Simulation summary

With DFT-r2SCAN, we obtain for wurtzite-type AlN with zinc substituted on 16.7% and zirconium on 16.7% of the cation sites ((0001) layer biaxially strained by 0%, one Al<sub>32</sub>Zn<sub>8</sub>Zr<sub>8</sub>N<sub>48</sub> quasirandom cell, no configurational averaging) (remark: not checked against measurements) a longitudinal wave velocity along the c axis at constant electric displacement of 8.40 km/s. With r²SCAN+rVV10, we obtain for the etch step Br2(g) → Br (on 1 Hf and 1 O) + Br (on 2 Hf) (Br2 breaking its Br-Br bond) on clean monoclinic HfO<sub>2</sub>(001) surface (A = 1.06 nm² per surface cell) (remark: the surface is metastable, as it has a lower form) a zero-point energy contribution to the adsorption energy prior to reaction of 0.02 eV and a zero-point correction to ΔE<sub>r</sub>, infinitely separated reactants to product of 0.02 eV. With harmonic transition-state theory on r²SCAN+rVV10//rev-vdW-DF2, we obtain for the elementary step Ta(HBr)(NH)Br<sub>2</sub>(ad) → Ta(NH)Br<sub>2</sub>(ad) + HBr(ad) on ε-TaN(10-11) terminated by N atoms (remark: the same calculation in rev-vdW-DF2 missed its lab check on barriers) a log10 k<sub>fwd</sub> (s⁻¹) at 200 °C of 7.6, a log10 k<sub>fwd</sub> (s⁻¹) at 300 °C of 8.5, a log10 k<sub>fwd</sub> (s⁻¹) at 400 °C of 9.1 and a lg(k<sub>rev</sub>/s⁻¹) at 300 °C, site-normalised, unit coverages of 3.1. Calculations on IrO2 (P42/mnm) with TASK (remark: not checked against measurements) yield a G/A (ballistic) across (001) of 0.515 ×10¹⁵ S/m², a G/A (ballistic) across (100) of 0.686 ×10¹⁵ S/m², a G/A (ballistic) across (110) of 0.651 ×10¹⁵ S/m², a G/A (ballistic) across (101) of 0.573 ×10¹⁵ S/m², a G/A (ballistic) across (111) of 0.605 ×10¹⁵ S/m² and a ⟨G/A⟩ in the ballistic limit, averaged over all plane normals of 0.625 ×10¹⁵ S/m². With RPBE at r²SCAN's lattice, we obtain for B on C's site next to interstitial H in C (Fd-3m) (charge 0, C1 but nearly Cs symmetry, local vibrational mode: the 3rd highest of 3) an ω<sub>harm</sub> of 1380 cm-1. Calculations on the reaction intermediate for Si–O bond cleavage by F⁻ in Si(OSiH<sub>3</sub>)<sub>3</sub>-OSiH<sub>3</sub> (SiO<sub>2</sub> cluster model) in aqueous solution (3 further explicit waters, etchant at 1 mol/L, associative path; at this point: adduct) with ωB97M-V/SMD//B3LYP-D4 yield a Wiberg bond index (WBI) for the Si-O bond to the departing group of 0.52, an IAO charge on the central Si atom of 1.88 e, an IAO charge q(O) of the leaving atom of -1.00 e and a Wiberg bond order of the new Si–F bond of 0.46. With transition-state theory with Eckart tunneling on PW6B95-D3(BJ)//ωB97X-D3(BJ), we obtain for the gas-phase oxidative addition of H<sub>2</sub>O to IrCl(CO)<sub>3</sub> to form IrH(OH)Cl(CO)<sub>3</sub> (remark: the same calculation in ωB97M-V missed its lab check on rates; may be far slower at low pressure) a log10 k at 100 °C (high-pressure limit, k in cm³ molecule⁻¹ s⁻¹) of -39.9, a log10 k at 200 °C (high-pressure limit, k in cm³ molecule⁻¹ s⁻¹) of -34.4, a log10 k at 300 °C (high-pressure limit, k in cm³ molecule⁻¹ s⁻¹) of -30.7 and a log10 k at 400 °C (high-pressure limit, k in cm³ molecule⁻¹ s⁻¹) of -28.0. With RPBE//rev-vdW-DF2, we obtain for SiH<sub>3</sub>CH<sub>2</sub>CHCH<sub>2</sub>* dissociation to SiH<sub>2</sub>CH<sub>2</sub>CHCH<sub>2</sub>* + H* on Si-terminated IrSi(011) (cell axes ordered b < a < c) (remark: it probably has a faster way to split) a TS energy vs. gas-phase reactant of 0.29 eV.